Computed values

Formula  System  Functional  Remark  ΔE<sub>rxn</sub> per molecule (vs uncoated surface + gas, negative if favourable) [eV]  Reaction energy per unit area relative to the uncoated surface and gas-phase molecules (negative = favorable) [eV/nm²]
bare rutile SnO2(110)  ordered monolayer of the amine C18H39N (R-NH2 → RNH2*, R = octadecyl), 3.11 molecules per nm², 2 per cell  rev-vdW-DF2  not checked against measurements; sensitive to the slab's thickness  -3.19  -9.9